vdW-DF2 run on Zr(NEtMe)4 adsorbed on bare cubic TaN(100), distorted, coverage 0.65 × 10¹⁴ cm⁻², molecular state (remark: the thin slab distorts; the surface is metastable, as it has a lower form) finished: shortest bond from adsorbate Zr to surface N = 2.13 Å
vdW-DF2 run on ZrCp(NMe2)3 adsorbed on bare TiN(100), coverage 0.86 × 10¹⁴ cm⁻², molecular state finished: shortest bond from adsorbate Zr to surface N = 2.44 Å